DFT results

Calculations on a 2D slab of GaSBr in Pmmn (1 ML) with rev-vdW-DF2 yield an ionisation energy of 6.5 eV. Calculations on a sheet of beta-InSe in P63/mmc (3 layers) with HSE06 yield an ionisation energy of 5.9 eV.